Calculated properties

| Formula | Symmetry | Theory | Remark | Mixing energy relative to Mg4ZnO5 and Mg4CdO5 in the Immm structure [meV/atom] |
|---|---|---|---|---|
| Mg8ZnCdO10 | No. 12 | SCAN | doubtful: it includes the strain energy of another functional's geometry | 2.417 |